Calculated properties

With r2SCAN on HSE06 geometries, we obtain for a nitrogen vacancy next to an iron dopant on a gallium site in wurtzite GaN (P6_3mc) (charge +1, spin 5/2, about Cs symmetry, nucleus: Fe with 3 N at 1.93 to 1.94 Å, part of the defect and with the most spin) (remark: transition-metal guests' couplings missed their lab check; the orbital term is left out, and may be large) an isotropic ⁵⁷Fe hyperfine coupling a of -6.18 MHz and an axial ⁵⁷Fe hyperfine coupling b (A∥ = a + 2b) of -0.98 MHz.